1. ε-Fe2N-type V2C: PET-OMAD-S (machine-learned potential) shear modulus (Hill average) 113.6 GPa, Young's modulus (Hill average) 293.0 GPa, elastic constant C11 369.1 GPa, elastic constant C12 164.6 GPa, elastic constant C13 157.7 GPa, elastic constant C33 389.8 GPa
2. MgLaCuP2 [P3m1]: PET-MAD-S 1.6+D3(BJ) (machine-learned potential) shear modulus (Hill average) 44.55 GPa, Young's modulus (Hill average) 112.4 GPa, elastic constant C11 148.9 GPa, elastic constant C12 44.98 GPa, elastic constant C13 49.74 GPa, elastic constant C33 122.7 GPa
3. Hg4Zn2SeTe5 [Cm]: PBEsol shear modulus (Hill average) 16.27 GPa, Young's modulus (Hill average) 43.58 GPa, Poisson's ratio (Hill average) 0.339, longitudinal speed of sound in a polycrystal 3.022 km/s, transverse speed of sound in a polycrystal 1.491 km/s, elastic Debye temperature 158.3 K
4. AlB3N3P [R3m]: GFN1-xTB (tight binding) shear modulus (Hill average) 119.5 GPa, Young's modulus (Hill average) 300.6 GPa, elastic constant C11 363.7 GPa, elastic constant C12 116.5 GPa, elastic constant C13 96.79 GPa
5. Al4BSb5 [R3m]: PET-MAD-S 1.6 (machine-learned potential) shear modulus (Hill average) 32.13 GPa, Young's modulus (Hill average) 80.76 GPa, elastic constant C11 97.46 GPa, elastic constant C12 32.84 GPa, elastic constant C13 28.74 GPa, elastic constant C33 123.9 GPa
6. RbNaTeBr6 [P312]: PBEsol+D4 shear modulus (Hill average) 2.87 GPa, Young's modulus (Hill average) 7.89 GPa, elastic constant C11 17.95 GPa, elastic constant C12 12.64 GPa, elastic constant C13 8.11 GPa
7. HfNb3Mo2N6 [P3m1]: PET-OMAD-S (machine-learned potential) shear modulus (Hill average) 149.7 GPa, Young's modulus (Hill average) 384.8 GPa, elastic constant C11 483.1 GPa, elastic constant C12 203.3 GPa, elastic constant C13 205.3 GPa, elastic constant C33 501.5 GPa
8. HgZn3Se2Te2 [R3m]: MACE-MPA-0 (machine-learned potential) shear modulus (Hill average) 18.25 GPa, Young's modulus (Hill average) 48.15 GPa, elastic constant C11 72.10 GPa, elastic constant C12 31.54 GPa, elastic constant C13 26.99 GPa, elastic constant C33 85.14 GPa
9. BaPbCdO2Br2 [Cm]: SevenNet-l3i5 (machine-learned potential) shear modulus (Hill average) 12.82 GPa, Young's modulus (Hill average) 33.33 GPa, Poisson's ratio (Hill average) 0.300, longitudinal speed of sound in a polycrystal 2.760 km/s, transverse speed of sound in a polycrystal 1.474 km/s, elastic Debye temperature 165.3 K
10. Pb3SSeTe [P3m1]: PET-OMat-S (machine-learned potential) shear modulus (Hill average) 21.32 GPa, Young's modulus (Hill average) 54.84 GPa, Poisson's ratio (Hill average) 0.286, longitudinal speed of sound in a polycrystal 3.030 km/s, transverse speed of sound in a polycrystal 1.658 km/s, elastic Debye temperature 175.8 K
11. SrLuZn2Ga2 [P-3m1]: SevenNet-l3i5 (machine-learned potential) shear modulus (Hill average) 23.46 GPa, Young's modulus (Hill average) 61.52 GPa, elastic constant C11 109.3 GPa, elastic constant C12 49.70 GPa, elastic constant C13 37.49 GPa, elastic constant C33 56.29 GPa
12. Sc4Zr3TiIn4 [C2/m]: PET-OMat-S (machine-learned potential) shear modulus (Hill average) 39.53 GPa, Young's modulus (Hill average) 101.6 GPa, highest zone-centre vibration of the computed cell 227.7 cm⁻¹, energy of mixing from ScZrIn and ScTiIn in the P63/mmc structure -1.530 meV/atom, Poisson's ratio (Hill average) 0.285, longitudinal speed of sound in a polycrystal 4.695 km/s
13. Mg2CdZn2O5 [R3m]: PET-OMat-S (machine-learned potential) shear modulus (Hill average) 41.55 GPa, Young's modulus (Hill average) 110.9 GPa, elastic constant C11 167.2 GPa, elastic constant C12 87.27 GPa, elastic constant C13 73.75 GPa, elastic constant C33 205.4 GPa
14. Cd2Mg2S3Se [Pmm2]: PET-OMat-S (machine-learned potential) shear modulus (Hill average) 17.46 GPa, Young's modulus (Hill average) 47.07 GPa, Poisson's ratio (Hill average) 0.348, longitudinal speed of sound in a polycrystal 4.524 km/s, transverse speed of sound in a polycrystal 2.186 km/s, elastic Debye temperature 248.6 K
15. InAl2P2As [Imm2]: PET-OMat-S+D3(BJ) (machine-learned potential) shear modulus (Hill average) 38.17 GPa, Young's modulus (Hill average) 97.88 GPa, Poisson's ratio (Hill average) 0.282, Vickers hardness (empirical estimate) 5.764 GPa, longitudinal speed of sound in a polycrystal 5.798 km/s, transverse speed of sound in a polycrystal 3.195 km/s
16. InAl2Ga2PAs4 [Cm]: PET-OMAD-S (machine-learned potential) shear modulus (Hill average) 34.37 GPa, Young's modulus (Hill average) 87.74 GPa, highest zone-centre vibration of the computed cell 400.5 cm⁻¹, energy of mixing from InAl4PAs4 and InGa4PAs4 in the Cm structure 0.547 meV/atom, Poisson's ratio (Hill average) 0.277, Vickers hardness (empirical estimate) 5.189 GPa